First-principles data

Task: estimate the r²SCAN+rVV10 result for the reaction Si-H* + Ge2H6 → Si-GeH2(GeH3)* + H2 on Si(110):H with one Si–H bond per top-layer atom (lateral cell area: 1.25 nm²).
Answer: d(Ge–Si) of the new bond in the product 2.40 angstrom